Computed values

With r²SCAN+rVV10, we obtain for ThVO$_{4}$Br (space group Cmcm) a bulk modulus K of 105 GPa. With PBEsol, we obtain for CuAl4 (space group I4/mmm) a bulk modulus K of 97 GPa.